[LDA] PbGeSe₃ (P2/m, monoclinic) (remark: doubtful: it includes the strain energy of another functional's geometry): excess enthalpy over a mechanical mixture of R3̄m Ge₂Se₃ and R3̄m Pb₂Se₃ = 40.16 meV per atom